{"formula": "non-crystalline GeO₂", "case": "reaction Ge-O + H2 → Ge-H + H-O of one molecule with one Ge-O bond, for one 1.75 Å bond taken as typical, leaving O linking 2 Ge at 132°, attacked Ge 4-fold coordinated by O, before uptake of the gas molecule", "xc": "r2SCAN+rVV10", "remark": "a learned potential made the glass", "net charge on the attacked Ge by Bader partitioning [e]": 2.50, "q_Bader(leaving O) [e]": -1.26}